Simulation summary

According to r2SCAN meta-GGA, CuH4Na2 in I4/mmm has a magnetic moment of 0.00 μ_B/atom.
According to r2SCAN meta-GGA, BaBi2O4 in Cmme has a magnetic moment of 0.00 μ_B/atom.
At the r2SCAN meta-GGA level, AuBa2LiO4 in P4/mmm shows a magnetic moment of 0.00 μ_B/atom.
At the r2SCAN meta-GGA level, BaCu2LaSb2 in P-3m1 shows a magnetic moment of 0.00 μ_B/atom.
According to r2SCAN+rVV10, CuAuI2 in C2/m has a magnetic moment of 0.00 μ_B/atom.
At the r2SCAN+rVV10 level, AuLuS2 in R-3m shows a magnetic moment of 0.00 μ_B/atom.
At the r2SCAN+rVV10 level, Cl3GaSr in R3c shows a magnetic moment of 0.00 μ_B/atom.
According to rev-vdW-DF2, BrFTl2 in R-3m has a magnetic moment of 0.00 μ_B/atom.
At the r2SCAN+D4 level, BrClCu2 in P-4m2 shows a magnetic moment of 0.00 μ_B/atom.
According to r2SCAN meta-GGA, SrTiSi2O7·3H2O in P1 has a magnetic moment of 0.00 μ_B/atom.
According to r2SCAN meta-GGA, B2O8Si2Sr in P-3 has a magnetic moment of 0.00 μ_B/atom.
According to DFT (PBEsol), GaLa3N in Pm-3m has a magnetic moment of 0.00 μ_B/atom.
At the r2SCAN meta-GGA level, Al3Ga3O13Sr4 in P-43n shows a magnetic moment of 0.00 μ_B/atom.
At the r2SCAN meta-GGA level, MgN2O3Ta2 in C2/m shows a magnetic moment of 0.00 μ_B/atom.
At the r2SCAN+rVV10 level, La7Lu in Fm-3m shows a magnetic moment of 0.00 μ_B/atom.
At the r2SCAN meta-GGA level, C2O10SY2 in C2 shows a magnetic moment of 0.00 μ_B/atom.